Calculations on the hcp Ni(10-11) surface in P6_3/mmc (film thickness 7.5 Å) with vdW-DF2 yield a vacuum work function of 4.65 eV. Experiment gives Ni (Fm-3m) a work function of 4.91 eV (mean of literature values).
Calculations on the (100) surface of HfSbTe in Immm (7.7 Å film) with DFT (PBEsol) yield a vacuum work function of 4.22 eV.
With rev-vdW-DF2, we obtain for the Ti3Ir2Pt(101) surface in P4/mmm (film thickness 11.1 Å) a vacuum work function of 4.48 eV.
With r²SCAN+SOC, we obtain for the YScSe2(11-20) surface in R3m (film thickness 9.6 Å) a vacuum work function of 3.15 eV.